r2SCAN+rVV10 run on α-cristobalite SiO2(101) with 4.9 single silanols per nm², band of the torsion of OH bonded to Si (one mode per cell) at the reacting site before the step O-HfBr3* + H → O-HfBr2* + HBr (earlier: HfBr4 binds at O-H and loses Br as HBr), 1.6 nm² cell (remark: such values missed their lab check in r2SCAN+rVV10) finished: harmonic vibrational wavenumber ν̃ = 489 cm-1, harmonic freq. (deuterated, H → D) = 351 cm-1